Within LDA (VWN), Cd3SSeTe [P3m1] (+3% biaxial strain in the (0001) plane, other dimensions held) is found to have a calculated bandgap of 0.0 eV.